* exchange reaction HF + [TaOF<sub>3</sub>(OH)(H<sub>2</sub>O)]⁻ ⇌ H<sub>2</sub>O + [TaF<sub>4</sub>(OH)<sub>2</sub>]⁻ in aq. solution: ωB97M-V/SMD//B3LYP-D4 with 12 explicit outer waters (remark: not checked against measurements, and ωB97M-V/SMD's mean absolute error on binding constants is 1.8 log units) logarithm of the equilibrium constant (log_10 K) at 25 °C 4.2, standard Gibbs free energy change for the reaction at 25 °C -23.9 kJ/mol
* TaN (Fm-3m), random vacancies on the Ta sublattice, 2.9 per 100 lattice sites, or 6% of the Ta sites, atoms at rest, averaged over directions: r²SCAN + Kubo-Greenwood on PBEsol geometries (remark: not checked against measurements; over 15% unsure, as the sampled cells differ; may be somewhat high, as the method gives the perfect crystal a resistivity too; the perfect host distorts too; part may come from the host's own distortion) residual (zero-temperature) resistivity 67.8 μΩ-cm, specific residual resistivity of the defects ρ<sub>0</sub>/c 24 μΩ cm per % of sites
* anatase-structured TiO<sub>2</sub>, (112) film at -2% biaxial strain, space group C2/c, the ideal anatase cell's axes a ≤ b: LDA (remark: the same calculation in PBEsol on the r2SCAN+rVV10 structure missed its lab check) electronic contribution to the permittivity along a 6.92, ε<sub>∞</sub> along b 6.92, ε<sub>∞</sub> along c 6.27
* RuSi (Pm-3m), bound C–vacancy pair, with the vacancy on the Si site,, C next to 1 Si and 4 Ru, including the vacancy's formation, C taken from CH4 with release of H2, removed Si referred to the pure element: r2SCAN (remark: not checked against measurements) solution energy E<sub>sol</sub> excluding zero-point energy 4.26 eV, E<sub>sol</sub> (with ZPE) 3.70 eV
* the gas-phase ion-pair formation e⁻ + WH2F → WHF⁺ + H⁻ + e⁻: r²SCAN-D4//ωB97X-D3(BJ) (remark: not checked against measurements) thermochemical onset at 0 K 10.67 eV
* cubic In<sub>2</sub>O<sub>3</sub>, sulfur at the oxygen position: r²SCAN with HSE06 band edges zero-phonon energy for electron capture at a centre of charge +1 1.44 eV, relaxation energy E<sub>rel</sub> (electron capture, initial charge +1) 1.04 eV, average phonon energy for electron capture in charge state +1 48 meV, S (Huang–Rhys, lower bound) for e⁻ capture at q = +1 21.6, classical barrier for electron capture by multiphonon emission at a center of charge +1 0.04 eV
* the gas-phase reaction cyclo[C(CH3)CH2CH2CH2CH] → cyclo[C(CH3)CH2CH2CHCH] + H: r²SCAN-D4//PBE0-D3(BJ) (remark: not checked against measurements) 298 K enthalpy of reaction 321.5 kJ/mol
* otherwise clean Si(001)-(2×1) surface, band of the bend of GeH bonded to Ge and two Si (2 modes per cell) at the reacting site before the step Cl* + H* → HCl(g) (at the two atoms of one dimer (Ge-Cl and Ge-H)), 2.4 nm² cell: r²SCAN+rVV10 lowest harmonic frequency in the band 534 cm^-1, harmonic frequency ω of the band's highest-frequency mode 569 cm^-1
* β-Si<sub>3</sub>N<sub>4</sub>, carbon at the nitrogen position adjacent to phosphorus at the silicon position, charge +1, spin 1/2, on the N site with 3 Si at a mean 1.73 Å, about Cs symmetry, nucleus: Si with 3 N at 1.72 to 1.73 Å and 1 C at 1.84 Å, 1.84 Å from the atom with the most spin, mean of 2 alike: DD-PBE0 on HSE06 geometries local spin population from Voronoi analysis 0.009 electrons
* aqueous-phase ligand substitution [Co(H<sub>2</sub>O)<sub>6</sub>]²⁺ + C<sub>2</sub>H<sub>2</sub>O<sub>2</sub>S²⁻ → [Co(C<sub>2</sub>H<sub>2</sub>O<sub>2</sub>S)(H<sub>2</sub>O)<sub>4</sub>] + 2 H<sub>2</sub>O, ligand, in any protonation state: thioglycolate: PBE0-D3(BJ)/SMD//B3LYP-D4 with no outer waters (remark: the same calculation in ωB97M-V/SMD missed its lab check; the method's mean absolute error on like measurements is 8.8 log units) lg K for complex formation at 25 °C 22.9
* substitutional W on one Si site 2.5 Å below the Si-terminated (112) surface of tetragonal WSi<sub>2</sub>: r²SCAN+rVV10 on rescaled rev-vdW-DF2 geometries (remark: the same calculation in rev-vdW-DF2 missed its lab check on pure metals) W-for-Si substitution energy vs. solid tungsten and silicon 2.13 eV, segregation energy relative to the equivalent site 4.4 Å below the surface (negative if this site is favored) -0.40 eV
* gas-phase ion-pair formation e⁻ + GaMe2(PH3) → GaMe2⁻ + PH3⁺ + e⁻: ωB97M-V//ωB97X-D3(BJ) (remark: not checked against measurements) thermochemical onset at 0 K 9.08 eV
* an interstitial H2 molecule in amorphous Ga-Zn oxide (Ga:Zn = 1:1), mean over sites beside voids: HSE06 + transition-state theory with r²SCAN prefactors (remark: a learned potential made the glass; not checked against measurements) log₁₀(k/s⁻¹), H<sub>2</sub> to M–H + hydroxyl via the lowest barrier, charge state 0, 100 °C 3.6, log₁₀(k/s⁻¹), H<sub>2</sub> to M–H + hydroxyl via the lowest barrier, charge state 0, 250 °C 6.0, log₁₀(k/s⁻¹), H<sub>2</sub> to M–H + hydroxyl via the lowest barrier, charge state 0, 400 °C 7.2
* antipolar Pbca phase of Hf<sub>0.75</sub>Zr<sub>0.25</sub>O<sub>2</sub> with uncompensated oxygen vacancies at 3.12% of the oxygen sites, stress-free, one quasi-random Hf24Zr8O62 cell: HSE06 on r²SCAN+rVV10 geometries (remark: not checked against measurements) E − E_Pca2_1 -13.8 meV per formula unit
* chlorine substituting for oxygen in amorphous gallium zinc oxide with Ga:Zn = 1:2, at an O site originally bonded to Ga at 1.85 Å, Zn at 1.97 Å, Zn at 2.02 Å, Zn at 2.12 Å, Fermi level at the conduction band minimum, against ½Cl2 and ½O2: HSE06 (remark: a learned potential made the glass; not checked against measurements; one site in one model; the ion has left its site, so it's more like an interstitial near a neutral vacancy) E^f (q = -1) 2.05 eV
* pristine Ru(0001), reaction HfCp(NMe2)3 → C11H22HfN3* + H* (by C-H scission; HfCp(NMe2)3 = (cyclopentadienyl)tris(dimethylamido)hafnium) at a full inhibitor layer of benzenethiol (bound by PhSH → C6H5* + S* + ½ H2; 1.9 per nm²), 1.57 nm² cell: optB88-vdW//r²SCAN+rVV10 (remark: not checked against measurements; a product has no bond to the surface, and might desorb; the inhibitors move aside, over an unknown barrier) ΔE, separated reactants → adsorbed products -0.14 eV
* wurtzite AlN (P63mc), H on N's site, in the growth that favours it most, with chemical potentials relative to the elements of -0.71 eV for H and -3.26 eV for N: r²SCAN with HSE06 band edges (remark: an unsure finite-size correction; not checked against measurements) defect formation energy ΔH<sub>D</sub>,q (q = -3, E<sub>F</sub> = E<sub>V</sub>) 19.76 eV
* P21/m AuAl(010) with 15.0 O atoms per nm², deposited at random and annealed, mean of 2 samples, 160 Å² surface cell, cell with β = 92°: r²SCAN + Boltzmann transport (remark: this method missed its lab check on pure metals; a wider cell would probably scatter more) surface diffuseness 1 − p (0 = fully specular) 0.679, surface-scattering contribution to the resistivity–thickness product per surface, thick-film limit, averaged over current directions 13.90 μΩ cm nm, resistivity size-effect coefficient per surface, Δρ × t, thick-film limit, transport along [100] 18.23 μΩ cm nm, added resistivity times thickness per surface of a thick film (current perpendicular to [100]) 9.57 μΩ cm nm
* a-In–Ga–Zn–O with cation ratio In:Ga:Zn = 1:3:2, O atom (bonded to 2 In and 1 Ga; 3.40 Å from the defect) at interstitial H (charge -1; as a hydroxyl; nearest metals Zn at 2.6 Å, Ga at 2.6 Å, Ga at 2.7 Å, In at 3.3 Å and In at 3.3 Å): r2SCAN (remark: not checked against measurements; a learned potential made the glass; metals trap two of the electrons, and in HSE06 such forms are almost never as stable as charge +1; without the cell's charged background, about 0.2 eV higher per unit of positive charge; with the core hole its sign may differ) initial-state oxygen 1s core-electron binding energy minus its mean value in the film without defects -0.04 eV, initial-state O 1s core-level shift (CLS) from the same atom's binding energy in the pristine structure -0.02 eV
* β-ZrF<sub>4</sub>(100) plus one ZrF<sub>4</sub> formula unit, added Zr atom (originally bonded to 6 F) carrying 4 acac (the surface has 4 F fewer), 1.54 nm² cell: r²SCAN+rVV10 (remark: crowded by its periodic images) QTAIM charge of the Zr atom 2.75 e, total ligand charge by Bader partitioning -2.43 e, displacement of the Zr atom away from the surface 1.47 Å, minimum Zr-surface bond length 2.18 Å, N<sub>b</sub>(Zr–surface), remaining 1
* gas-phase dissociation TiCl3(SMe)⁺ → TiCl2(SMe)⁺ (rearranged) + Cl: ωB97M-V//ωB97X-D3(BJ) (remark: not checked against measurements) D(0 K) 2.91 eV
* gaseous Ir(acac)(chd), name: (acetylacetonato)(1,3-cyclohexadiene)iridium: B2GP-PLYP-D3(BJ)//ωB97X-D3(BJ) (remark: not checked against measurements) IE_v 7.24 eV, IE_ad 7.07 eV, electron affinity E(optimized neutral) − E(optimized anion) 0.03 eV, VDE of the anion 0.23 eV
* BSG dielectric containing four boron atoms per 15 silicon atoms (represented by Si<sub>30</sub>B<sub>8</sub>O<sub>72</sub>), reaction Si-O + H2O → Si-OH + H-O of one molecule with one Si-O bond, at one 1.63 Å bond picked as typical, with the attacked Si bonded to 4 O, and the leaving O to 2 Si at an angle of 140° to the bond, at the transition state: r²SCAN+rVV10 (remark: the glass is a bond-switching model) Bader effective charge of the Si being attacked 3.26 e, AIM charge on the departing oxygen atom -1.54 e, QTAIM charge of the molecule's O atom -1.41 e, Bader charge of the transferred hydrogen 0.66 e
* loss of H⁺ and 2 H2O from [CeF2(H2O)6]⁺ in water to give [CeF2(OH)(H2O)3]: ωB97M-V/SMD//B3LYP-D4 with 12 explicit outer waters (remark: this method missed its lab check; the method's mean absolute error on like measurements is 1.6 log units) acid dissociation constant (pKa) at 25 °C 16.3, standard Gibbs free energy change for the reaction at 25 °C 92.9 kJ/mol
* oxidation by CH3COOOH in aqueous solution of the Ge–Si bond in SiGe under native oxide (modeled as a Ge(OSiH<sub>3</sub>)<sub>2</sub>(SiH<sub>3</sub>)-SiH<sub>3</sub> cluster), 3 further explicit waters, etchant at 1 mol/L, an alternative to the lowest path found, one-step oxidation: ωB97M-V/SMD//B3LYP-D4 (remark: this method missed its lab check; ωB97M-V's barriers for Ge and SiGe are far above those from measured etch rates) Gibbs free energy of activation ΔG‡ at 25 °C for the greatest climb from the reactants or any previously reached minimum 92.3 kJ/mol
* low-density amorphous InGaZnO<sub>4</sub> (5.24 g/cm³), O atom (bonded to 1 In, 2 Ga and 1 Zn; to 1 In and 2 Ga without the defect; 2.95 Å from the defect) at an O vacancy holding one H (charge -1; as H on metal; the missing O was bonded to 2 In and 1 Zn; nearest metals In at 1.6 Å, In at 1.8 Å, Zn at 2.2 Å, Zn at 2.6 Å and In at 3.4 Å): r2SCAN (remark: such values missed their lab check; a learned potential made the glass; metals trap two of the electrons, and in HSE06 such forms are almost never as stable as charge +1) ¹⁷O QCC (C_Q) -3.34 MHz, asymmetry parameter of the nuclear quadrupole interaction 0.58
* amorphous HfO2 on amorphous Al2O3, O atom (bonded to 2 Al at 1.73 to 2.11 Å and 1 Hf at 2.00 Å; 3.4 Å from the defect's centre; 0.5 Å into the amorphous Al2O3 from the interface) at interstitial H (charge +1; 1.9 Å into the amorphous Al2O3 from the interface) in a stack: HSE06 (remark: one small model of the interface) q_O (IAO, ground state) -0.81 e
* reaction CH* → C* + H* on Ni-terminated δ-Ni2Si(100) (axes b < a < c): rev-vdW-DF2 (remark: this method missed its lab check) forward activation barrier from the adsorbed reactant 1.14 eV
* Cl-adsorbed TiN(100) (θ = 1.4 Cl/nm², initially adsorbate-free surface), 0.71 nm² cell: r²SCAN+rVV10 mean Bader charge of added Cl bonded to 1 Ti -0.70 e, average Cl–Ti bond length of added Cl bonded to 1 Ti 2.335 Å
* solid Dy(iPr-guan)3, molecular crystal, space group P-1, 2 formula units per primitive cell: PBE0-D4//rev-vdW-DF2 (remark: the same calculation in rev-vdW-DF2 missed its lab check on differences between like compounds) static sublimation energy without vibrational contributions 119.8 kJ/mol, sublimation enthalpy ΔH<sub>sub</sub> at 298 K 116.5 kJ/mol, D4 dispersion correction to the static sublimation energy 154.1 kJ/mol
* a-SiO<sub>2</sub> slab with 4.1 surface OH per nm², reaction [C11H19O2]* + MoCl5 → Cl* + [C11H19O2]MoCl4* at a full inhibitor layer of 2,2,6,6-tetramethyl-3,5-heptanedione (enol) (bound by Hthd + OH* → C11H19O2* + H2O; 1.4 per nm²), less one molecule per cell,, 1.45 nm² cell: rev-vdW-DF2//r²SCAN+rVV10 (remark: not checked against measurements; from a constrained structure, not a true saddle; one patch of a glass that a learned potential made; the slab has a lower form) ΔE<sub>TS</sub> (vs. separated reactants) 2.93 eV, surface reaction barrier starting from the adsorbed state 4.02 eV
* cleavage of the Ti-N bond by aqueous Cl⁻ in the Ti(OH)<sub>3</sub>-NHTi(OH)<sub>3</sub> cluster model of an oxidized Ti nitride surface, 3 further explicit waters, etchant at 1 mol/L, a path on which the metal first binds the new group: PBE0-D3(BJ)/SMD//B3LYP-D4 (remark: this method missed its lab check; includes the metal's uptake of water; the metal may hold too few waters; forms with a further bridge, which can be much lower, were left out) product-complex free energy at 25 °C, referenced to the free reactants -62.4 kJ/mol